{"compound": "gaseous Ti(NEtMe)2⁻", "system": "doublet, anion of: bis(ethylmethylamido)titanium", "method": "B2GP-PLYP-D3(BJ)//ωB97X-D3(BJ)", "relative electronic energy of the quartet state (doublet = 0) [eV]": 0.22}
{"compound": "gaseous ZrI2⁻", "system": "doublet, anion of: zirconium diiodide", "method": "ωB97M-V//ωB97X-D3(BJ)", "remark": "a ground state's spin is unsure", "relative electronic energy of the quartet state (doublet = 0) [eV]": 0.22}
{"compound": "gaseous RhOF⁺", "system": "doublet, cation of: fluorooxorhodium", "method": "ωB97M-V//ωB97X-D3(BJ)", "relative electronic energy of the quartet state (doublet = 0) [eV]": 0.53}
{"compound": "gaseous Ir(OMe)⁻", "system": "doublet, anion of: methoxoiridium", "method": "r2SCAN-D4//ωB97X-D3(BJ)", "remark": "a ground state's spin is unsure", "relative electronic energy of the quartet state (doublet = 0) [eV]": -0.05}
{"compound": "gaseous Mo(O)HCl⁻", "system": "doublet, anion of: chlorohydridooxomolybdenum", "method": "B2GP-PLYP-D3(BJ)//ωB97X-D3(BJ)", "relative electronic energy of the quartet state (doublet = 0) [eV]": 0.28}
{"compound": "gaseous Co(EtCp)2", "system": "name: bis(ethylcyclopentadienyl)cobalt", "method": "B2GP-PLYP-D3(BJ)//ωB97X-D3(BJ)", "relative electronic energy of the quartet state (doublet = 0) [eV]": 0.67}
{"compound": "gaseous OsOF4⁻", "system": "doublet, anion of: tetrafluorooxoosmium", "method": "ωB97M-V//ωB97X-D3(BJ)", "relative electronic energy of the quartet state (doublet = 0) [eV]": 0.23}
{"compound": "gaseous Rh(NH2)2", "system": "name: diamidorhodium", "method": "ωB97M-V//ωB97X-D3(BJ)", "relative electronic energy of the quartet state (doublet = 0) [eV]": 0.41}
{"compound": "gaseous RuO2F", "system": "name: fluorodioxoruthenium", "method": "PBE0-D3(BJ)//ωB97X-D3(BJ)", "relative electronic energy of the quartet state (doublet = 0) [eV]": 0.20}
{"compound": "gaseous Ru(dmpd)", "system": "name: (2,4-dimethylpentadienyl)ruthenium", "method": "PBE0-D3(BJ)//ωB97X-D3(BJ)", "relative electronic energy of the quartet state (doublet = 0) [eV]": 0.24}
{"compound": "gaseous Re(O)H⁺", "system": "doublet, cation of: hydridooxorhenium", "method": "B2GP-PLYP-D3(BJ)//ωB97X-D3(BJ)", "remark": "a ground state's spin is unsure", "relative electronic energy of the quartet state (doublet = 0) [eV]": 0.42}
{"compound": "gaseous OsI4⁺", "system": "doublet, cation of: osmium tetraiodide", "method": "B2GP-PLYP-D3(BJ)//ωB97X-D3(BJ)", "remark": "the ion may have a lower form", "relative electronic energy of the quartet state (doublet = 0) [eV]": 0.37}